| Formula | Space group | System | Method | Remark | Result |
|---|---|---|---|---|---|
| TiW2ZrSi4 | Pmm2 | - | GGA-PBE | - | average volume per atom 16 Å³/atom |
| HfCoCuAl | Pmm2 | - | optB86b-vdW | - | E_form -0.2 eV/atom |
| FeGa4 | Im-3m | - | MACE-MPA-0 (machine-learned potential) | - | B0 92 GPa |
| HfPtSi | Pnma | +1% (001) biaxial strain | GGA-PBEsol | - | longest Hf–neighbour distance in the first coordination sphere 3.466 Å; strain along the (001) plane normal -0.697 % |
| Sc3Ga2Al3N8 | Cm | - | r²SCAN | - | average Ga-site bond length (6 nearest neighbors) 2.142 Å |
| Sr2MnZn2F10 | C2/m | - | r²SCAN | - | magnetic moment per atom 0.0 μB per atom |
| CdZnSeTe | R3m | (10-10)-plane biaxial strain: +2.4%, cell clamped out of plane | LDA | without LO-TO splitting | highest-frequency Γ mode without LO–TO splitting 175 cm^-1 |
| rhombohedral LaAlO3 | R-3c | +2% biaxial strain in the (11-20) plane | GGA-PBEsol | without LO-TO splitting | highest-frequency Γ mode without LO–TO splitting 724 cm^-1 |
| GaAl11 | Amm2 | - | GGA-PBEsol | - | DOS near EF (about ±0.4 eV) 0.387 states/eV per atom |
| WMo7N8 | P3m1 | - | MACE-MPA-0 (machine-learned potential) | - | average volume per atom 10 Å³/atom |
| Pb4TeSe3 | Pm-3m | [111] axis strained by -3.6%, remaining dimensions unchanged | GGA-PBEsol | - | σ_uniaxial (tensile > 0) -2.621 GPa |
| V2Se3Te | - | 2D slab, cell parameters taken from Mo2Se3Te | GGA-PBE | doubtful | E_vac − E_VBM 5.0 eV |